[HSE06+D3(BJ)] S vacancy with added N near the interface of amorphous Al2O3 on monolayer MoS2, within 1L MoS2, 1.5 Å away from interface no. 1 (remark: one site in one model; a broken-symmetry spin state; not checked against measurements): E_bind of N (isolated-atom reference, positive = stable against loss of the atom), same charge -1 with and without the atom = 6.45 eV
[r2SCAN] V_O with added N near the a-HfO2/a-In3GaZn2O8 interface, a-In3GaZn2O8 side of interface 1, d = 2.9 Å (remark: one site in one model; includes a wider rearrangement of the stack; a lower structure may be missing; the passivant doesn't stay bonded at the defect; its depth differs with its charge; not checked against measurements): energy required to remove the N atom to a free atom, with the Fermi level at the VBM of amorphous In3GaZn2O8 = 2.54 eV